## diamond (carbon), (N_{C} + Sn_{C}) complex, charge 0, spin 1/2, about Cs symmetry, nucleus: C with 4 C at 1.54 to 1.55 Å, 2.52 Å from the atom with the most spin, mean of 2 alike
r²SCAN on HSE06 geometries results
remark: in a test radical the isotropic part was over 25% off the all-electron value
isotropic HFCC for ¹³C: 13.5 MHz
¹³C anisotropic hyperfine parameter b (A∥ = a + 2b): 1.28 MHz

## beta-silicon carbide, (C_{Si} + N_{C}) complex, 3C polytype, charge 0, spin 1/2, about C3v symmetry, nucleus: C with 3 C at 1.56 Å, part of the defect and with the most spin
HSE06 results
isotropic HFCC for ¹³C: 79.5 MHz
¹³C anisotropic hyperfine parameter b (A∥ = a + 2b): 46.4 MHz
N↑ − N↓ in the atom's Voronoi cell: 0.440 electrons
PAW-sphere s spin population of the atom: 0.020 electrons
Np↑ − Np↓ in the atom's PAW sphere: 0.252 electrons